Calculated properties

Cr2Sn2S5 (P1) | r2SCAN+rVV10 | average volume per atom: 20.9 Å³/atom